First-principles data

Calculations on a shorted capacitor of polar (Pca21) HfO2 (001) between W-ended WN(0001) electrodes (8 cation planes thick, NiAs-type WN strained to fit the film, abrupt single-domain model, polarization counted from cubic fluorite) with LDA on r2SCAN+rVV10 geometries (remark: not checked against measurements; the electrode is strained by up to 6.7%) yield an electric field in the film perpendicular to the interfaces (positive in the polarisation direction) of 2.7 MV/cm.